Simulation summary

With GLLB-SC, we obtain for a 2D form of Hf3ZrS8 a theoretical energy band gap of 2.46 eV.
Calculations on the (001) surface plane of sodium hexafluoroarsenate (NaAsF6) (Fm-3m, No. 225) (8.1-Å-thick slab) with DFT-LDA yield a theoretical energy band gap of 5.12 eV.